First-principles data

1. amorphous Ga-Zn oxide (Ga:Zn = 2:1), O atom (bonded to 3 Ga at 1.86 to 1.92 Å) (the 3rd highest in coupling of 3 such), defect-free, quenched sample 1: LAK on r2SCAN geometries (remark: such values missed their lab check; a learned potential made the glass) ¹⁷O NMR quadrupolar coupling parameter C_Q 4.90 MHz
2. the reaction TiNI3* → TiNI2* + I* on N/Ti-terminated TiN(100): optB88-vdW//rev-vdW-DF2 (remark: the same calculation in rev-vdW-DF2 missed its lab check) E_TS − E_IS, with the adsorbed reactant as initial state 0.30 eV
3. bare RuAl(110), C atom (bonded to 3 H and C, and to Ru of the surface) of intact adsorbed acetylacetone (enol), coverage 1.00 per nm²: PBEsol ΔSCF on r2SCAN+rVV10 geometries (remark: not checked against measurements) core-level C 1s binding-energy shift (relative to C bonded to 3 H and C in gaseous Hacac, 1.50 Å from its heavy neighbour, after adding the adsorbate-free surface's work function) -1.06 eV
4. bare Cu(111), reaction MoCl5 → MoCl4* + Cl* at a full inhibitor layer of butylphosphonic acid (bound by BuPO3H2 → PC4H10O3* + ½ H2; 5.4 per nm²), 1.48 nm² cell: r2SCAN+rVV10 (remark: not checked against measurements; the inhibitors move aside, over an unknown barrier) final-state energy with products adsorbed, relative to reactants at infinite separation 1.02 eV
5. bare (10-10) surface of GaN, ordered monolayer of the thiol C18H38S (R-SH → RS* + H*, R = octadecyl, H* on a surface anion), 4.06 molecules per nm², 2 per cell: r2SCAN+rVV10 on rev-vdW-DF2 geometries (remark: not checked against measurements) energy of reaction per attached molecule starting from the unfunctionalised substrate and the gas (negative if downhill) -4.42 eV
6. isolated system of one neutral tantalum atom and one neutral tungsten atom, lowest electronic state found, relative to the separate atoms: scalar-relativistic PBE0 (remark: not checked against measurements; lacks spin-orbit coupling, which matters here) pair potential V(r) at r = 1.8 Å -0.702 eV, pair potential V(r) at r = 2 Å -3.024 eV
7. amorphous In-Ga-Zn-O (In:Ga:Zn = 2:2:1), O atom (of a hydroxyl; neighbours In at 2.17 Å (which has 5 O), In at 2.30 Å (6 O), In at 2.52 Å (6 O); H at 0.992 Å; 0.99 Å from the defect) at interstitial H (charge -1; as a hydroxyl; nearest metals In at 2.6 Å, Ga at 2.7 Å, In at 2.8 Å, In at 2.9 Å and In at 2.9 Å): HSE06 on r2SCAN geometries (remark: such values missed their lab check; a learned potential made the glass; the structure isn't a minimum in HSE06; metals trap two of the electrons, and in HSE06 such forms are almost never as stable as charge +1; includes a lasting rearrangement of the glass) ¹⁷O NMR quadrupolar coupling parameter C_Q -4.22 MHz, electric-field-gradient (EFG) asymmetry η 0.84
8. fluorine-covered α-cristobalite SiO2(101) at 4.9 F atoms/nm², etch step (*O)3SiF + CF4(g) → (*O)2SiF2 + *OCF3 (CF4 breaking the Si-O back bond), 1.63 nm² cell: transition-state theory on RPBE//r2SCAN+rVV10 (remark: r2SCAN+rVV10 missed its lab check on barriers) log10 of the forward rate per vacant site (s⁻¹) from the gas at a reactant partial pressure of 1 Torr and 25 °C -61.3, log10 of the forward rate per vacant site (s⁻¹) from the gas at a reactant partial pressure of 1 Torr and 250 °C -34.0, log10 of the forward rate per vacant site (s⁻¹) from the gas at a reactant partial pressure of 1 Torr and 600 °C -19.2
9. gaseous CaI2: PBE0-D3(BJ) molecular dipole moment 0.01 D, HOMO eigenvalue -7.37 eV, calculated ε_LUMO − ε_HOMO 5.08 eV, zero-point energy (ZPE) 2.9 kJ mol⁻¹, standard molar entropy at 298 K 319 J/(mol K), harmonic wavenumber of the most intense infrared absorption 313 cm^-1
10. silicon, Co_i defect, net spin 2 μB at charge +1 and 1 μB at charge 0: DD-r2SCAN (remark: the spin is unsure; such values missed their lab check) lattice relaxation energy in charge state +1, starting from the relaxed structure of charge state 0 0.16 eV, electron–phonon coupling strength (Huang–Rhys factor) in charge state +1, from the geometry of charge state 0 8.8, ħΩ (charge +1, +1/0 configuration coordinate) 19 meV, lattice relaxation energy in charge state 0, starting from the relaxed structure of charge state +1 0.04 eV, electron–phonon coupling strength (Huang–Rhys factor) in charge state 0, from the geometry of charge state +1 2.8, ħΩ (charge 0, +1/0 configuration coordinate) 15 meV
11. SiH2CH3(a) → SiHCH3(a) + H(a) on the Si-terminated (111) face of CoSi2: optB88-vdW//rev-vdW-DF2 (remark: the same calculation in rev-vdW-DF2 missed its lab check) E_TS − E_IS, with the adsorbed reactant as initial state 0.19 eV
12. unimolecular decomposition RhOCl⁻ → O + RhCl⁻ in vacuum: ωB97M-V//ωB97X-D3(BJ) (remark: not checked against measurements; unsure, as CCSD(T) disagrees; spin-contaminated) ΔE of dissociation at 0 K 5.05 eV
13. the gas-phase dissociation InBr3(C2H4)⁺ → InBr2(C2H4) + Br⁺: ωB97M-V//ωB97X-D3(BJ) (remark: not checked against measurements) ΔE of dissociation at 0 K 5.43 eV
14. interstitial O2 in low-density a-InGaZnO4 (4.75 g/cm³), charge 0, as a triplet O2 molecule, with O bonded to no metal, and O bonded to no metal: r²SCAN (remark: a learned potential made the glass) d_O–O 1.205 Å, highest harmonic LVM wavenumber of the defect in a rigid host 1608 cm^-1, average net Bader charge on that O -0.01 e
15. Σ33(225) symmetric tilt grain boundary with a [1-10] tilt axis in BCC Mo: r²SCAN (remark: this method missed its lab check) GB energy 1.783 J/m^2, grain boundary excess volume per unit area 0.24 Å
16. α-Al2O3 (R-3c), Ir on Al's site, net spin 1 μB at charge -3 and 0 μB at charge -4: HSE (remark: one charge is never the lowest (negative U); an unsure charge correction) mass-weighted displacement ΔQ between charge states -3 and -4 8.52 amu^½ Å, maximum displacement of any atom between the q = -3 and q = -4 geometries 0.98 Å
17. isolated system of one neutral molybdenum atom and one neutral indium atom, lowest electronic state found, relative to the separate atoms: scalar-relativistic Hartree-Fock (remark: not checked against measurements) pair potential V(r) at r = 0.35 Å 8222.2 eV, pair potential V(r) at r = 0.4 Å 5638.3 eV, pair potential V(r) at r = 0.45 Å 4024.0 eV, pair potential V(r) at r = 0.5 Å 2976.5 eV, pair potential V(r) at r = 0.6 Å 1716.7 eV, pair potential V(r) at r = 0.7 Å 1006.8 eV
18. NiAl (Pm-3m), free-standing 2.23 nm thick (110) film, 11 atomic layers, 300 K, current along [1-10]: PBEsol on rescaled r2SCAN geometries (remark: not checked against measurements) conductance per unit width in the ballistic limit (Fermi energy shifted by -0.2 eV) 25.6 G₀/nm, conductance per unit width in the ballistic limit (Fermi energy shifted by -0.1 eV) 26.5 G₀/nm, conductance per unit width in the ballistic limit (Fermi energy shifted by +0.1 eV) 26.1 G₀/nm, conductance per unit width in the ballistic limit (Fermi energy shifted by +0.2 eV) 26.1 G₀/nm
19. outward diffusion of O at the Si-terminated Mo3Si(110) surface, 1.5 O atoms/nm², from its most stable site up to 2.15 Å deep to that on the surface: BEEF-vdW + harmonic transition-state theory on rescaled rev-vdW-DF2 geometries and vibrations (remark: not checked against measurements) log10 k (k in s⁻¹) at 200 °C 12.7, log10 k (k in s⁻¹) at 300 °C 12.8, log10 k (k in s⁻¹) at 400 °C 12.8
20. wurtzite Al0.67Sc0.33N with Ca on 2.08% of the cation sites and Hf on 2.08% of the cation sites, stress-free, one quasi-random Al30Sc16HfCaN48 cell: HSE (remark: the same calculation in r2SCAN+rVV10 missed its lab check) k_t^2 22.4 %
21. amorphous In-Zn-O with In:Zn = 1:1, Zn atom (bonded to 5 O; 2.94 Å from the defect) at interstitial H (charge +1; as a hydroxyl; nearest metals Zn at 2.2 Å, Zn at 2.3 Å, In at 2.4 Å, Zn at 2.8 Å and In at 2.9 Å): r²SCAN (remark: not checked against measurements; a learned potential made the glass; without the cell's charged background, about 0.2 eV higher per unit of positive charge; with the core hole its sign may differ) initial-state Zn 1s core-level binding energy shift relative to the Zn average in the defect-free film 0.04 eV, initial-state zinc 1s core-electron binding energy minus that of the same atom without the defect 0.20 eV
22. orthorhombic yttrium monosilicide (Cmcm), 0.2 at.% excess Y: PBEsol + dilute-defect thermodynamics (remark: the same calculation in r2SCAN missed its lab check on diffusion in compounds; a lower path may exist) effective Arrhenius activation energy at 300 °C for vacancy-mechanism diffusion along [010] via V_Si, vacancy formation included 4.86 eV, effective Arrhenius activation energy at 300 °C for vacancy-mechanism diffusion along [010] via V_Y, vacancy formation included 6.73 eV, total effective activation energy Q_b for diffusion parallel to the b axis by the Si antisite/vacancy defect pair at 300 °C, sum of formation and migration terms 11.56 eV, total effective activation energy Q_b for diffusion parallel to the b axis by the Y antisite/vacancy defect pair at 300 °C, sum of formation and migration terms 4.19 eV, effective activation energy for divacancy-mediated diffusion along the b axis at 300 °C (formation + migration) 5.65 eV, effective Arrhenius activation energy at 300 °C for interstitial diffusion of Si along [010], defect formation included 5.98 eV
23. PF3 on CO-precovered Ru(0001) (5.7 CO/nm²), 1.59 nm² cell: optB88-vdW//rev-vdW-DF2 (remark: the same calculation in rev-vdW-DF2 missed its lab check on clean surfaces; the clean surface's cell may differ in width) adsorption energy relative to that on the clean surface (positive = destabilized) 0.14 eV
24. RuO2 adsorbate on Ru/Si-terminated RuSi(110) in the CsCl structure: optB88-vdW//rev-vdW-DF2 (remark: the same calculation in rev-vdW-DF2 missed its lab check; the surface itself rearranges) adsorption energy (negative values indicate binding) -5.40 eV, E_f [reference phases: Ru(s), H2O(g), H2(g)] 0.36 eV